- MgCd2Hg2Te5 (R3m), (11-20) surface, 4.6 Å film: DFT-LDA (remark: doubtful: it includes the strain energy of another functional's geometry) specific surface energy 0.36 J/m^2
- monoclinic Ge₃SiC (Cm), (010) surface plane, film thickness 5.5 Å: GGA-PBEsol specific surface energy 0.90 J/m^2
- orthorhombic MgLa₂ (Cmcm), (001) surface plane, film thickness 8.6 Å: HSE (remark: doubtful: it includes the strain energy of another functional's geometry) specific surface energy 0.82 J/m^2
- trigonal palladium trifluoride (P321), (101̄0) surface plane, film thickness 6.3 Å: PET-MAD-S 1.6 (machine-learned potential) specific surface energy 0.35 J/m^2
- BaCu8P4 (P-1), (100) surface, 10.1 Å film: PET-OMat-S (machine-learned potential) specific surface energy 0.92 J/m^2
- SrRhPdP2 (I-4m2), (100) surface, 6.2 Å film: r²SCAN specific surface energy 0.92 J/m^2
- rhombohedral Cd₃Zn₂S₂Se₃ (R3m), (112̄0) surface plane, film thickness 8.2 Å: PET-MAD-S 1.6 (machine-learned potential) specific surface energy 0.34 J/m^2
- cubic HfNH (F4̄3m), (110) surface plane, film thickness 8.7 Å: PET-OMAD-S+D3(BJ) (machine-learned potential) specific surface energy 2.26 J/m^2
- cubic MnFe₂Ge (Fm3̄m), (110) surface plane, film thickness 4.0 Å: HSE (remark: doubtful: it includes the strain energy of another functional's geometry) specific surface energy 0.12 J/m^2
- orthorhombic ruthenium diboride, (100) surface plane, film thickness 4.3 Å: WC (remark: doubtful: it includes the strain energy of another functional's geometry) specific surface energy 3.02 J/m^2
- rhombohedral Ni₃Sn₂ (R3̄m), (101̄1) surface plane, film thickness 8.8 Å: r²SCAN specific surface energy 1.21 J/m^2
- monoclinic Sc₃Au₂Ga₄ (C2/m), (001) surface plane, film thickness 14.6 Å: HSE12s (remark: doubtful: it includes the strain energy of another functional's geometry) specific surface energy 1.15 J/m^2
- tetragonal ZrTi₂V₂N₅ (I4/mmm), (110) surface plane, film thickness 4.2 Å: PET-OMat-S (machine-learned potential) specific surface energy 0.94 J/m^2
- orthorhombic Mg₂ZnSi (Amm2), (010) surface plane, film thickness 7.8 Å: HISS (remark: doubtful: it includes the strain energy of another functional's geometry) specific surface energy 0.94 J/m^2
- tetragonal RhGa₄ (P4̄2₁c), (001) surface plane, film thickness 6.5 Å: SCAN (remark: doubtful: it includes the strain energy of another functional's geometry) specific surface energy 1.11 J/m^2
- hexagonal Ru₅Ir (P6̄2m), (101̄0) surface plane, film thickness 4.0 Å: r²SCAN specific surface energy 3.33 J/m^2
- monoclinic CaGaI₃ (C2/m), (110) surface plane, film thickness 19.4 Å: PET-OMAD-S (machine-learned potential) specific surface energy 0.17 J/m^2
- Co2Sn3 (P63/mmc), (0001) surface, 12.6 Å film: HSE (remark: doubtful: it includes the strain energy of another functional's geometry) specific surface energy 0.87 J/m^2
- rhombohedral NaAcPo₂ (R3̄m), (112̄0) surface plane, film thickness 9.6 Å: r²SCAN specific surface energy 0.52 J/m^2
- tetragonal SrLaNiO₄ (I4mm), (100) surface plane, film thickness 7.6 Å: GGA-PBEsol (remark: doubtful) specific surface energy 1.12 J/m^2
- tetragonal Y₅ScCu₄ (P4/mmm), (110) surface plane, film thickness 7.3 Å: PET-OMat-S (machine-learned potential) specific surface energy 0.91 J/m^2
- tetragonal Sc₅Ru₄In (P4/mmm), (101) surface plane, film thickness 9.4 Å: r2SCAN+SOC specific surface energy 2.08 J/m^2
- Sc3Hf2N4 (C2/m), (001) surface, 13.4 Å film: PET-OMAD-S (machine-learned potential) specific surface energy 1.80 J/m^2
- monoclinic NaAuSe₂ (P2₁/c), (010) surface plane, film thickness 12.5 Å: GGA-PBEsol specific surface energy 0.70 J/m^2
- Ba2CoN2 (C2/m), (010) surface, 8.4 Å film: MACE-MPA-0 (machine-learned potential) specific surface energy 0.36 J/m^2
- monoclinic Sr₂PbSnO₆ (P2₁/c), (010) surface plane, film thickness 8.8 Å: r2SCAN+rVV10 specific surface energy 1.38 J/m^2
- trigonal Mg₂Ag₃In (P3̄m1), (112̄0) surface plane, film thickness 9.4 Å: r2SCAN+D3(BJ)-ATM specific surface energy 1.00 J/m^2
- La3Pt2In3 (P-62m), (10-10) surface, 13.5 Å film: PET-OMat-S (machine-learned potential) specific surface energy 0.95 J/m^2
- trigonal Pt₂Pd₇ (P3̄1m), (112̄0) surface plane, film thickness 7.1 Å: EAM (force field) specific surface energy 1.90 J/m^2
- VCoSi (R-3m), (11-20) surface, 5.6 Å film: SevenNet-0 (machine-learned potential) specific surface energy 1.96 J/m^2
- tetragonal AgAl (P4/mmm), (110) surface plane, film thickness 10.1 Å: EAM (force field) specific surface energy 0.98 J/m^2
- tetragonal manganese disilicide (I4/mmm), (001) surface plane, film thickness 7.3 Å: GGA-PBEsol specific surface energy 2.31 J/m^2